hydroxylated wurtzite ZnO(10-10) with 3.0 terminal OH, 3.0 bridging OH and 3.0 H2O per nm², with BF3 adsorbed, coverage 0.75 per nm², intact / r2SCAN+rVV10 / shortest bond from adsorbate B to surface O 1.48 Å / shortest hydrogen bond (O-H···F, from the surface's H to the acceptor) 1.68 Å / largest change in B-F bond length on adsorption 0.123 Å
H2 on MeCp-covered Ir(111) (MeCp coverage 1.2 nm⁻²), 1.61 nm² cell / rev-vdW-DF2 / H-H bond length within the adsorbate 0.75 Å